HSE06 with spin–orbit coupling (our DFT code) predicts that B for Si in plane 2 (site 2, with 4 Si as neighbours) at a contact of amorphous Ti0.50Si0.50 on Si, sample 10 has an E_seg relative to the bulk of -0.72 eV and a ΔΦBn of 0.414 eV.
r2SCAN (VASP, relaxed) predicts that sample 2 of the Si0.5Ge0.5/amorphous Ti0.62(Si,Ge)0.38 junction with Si replaced by Sb at site 3 of plane 2 (neighbour shell of 1 Ti, 2 Ge and 2 Si) has an E_seg relative to the bulk of -1.56 eV, a ΔΦBn of 0.0404 eV and a change in volume relative to the undoped structure of 6.12 Å³.